Within GGA-PBEsol, Ag3AuHg2O8 (space group No. 2) (+2% axial strain in the [100] direction) is found to have an energy relative to the unstrained cell of 1.308 meV/atom and a uniaxial stress, positive in tension of 1.766 GPa.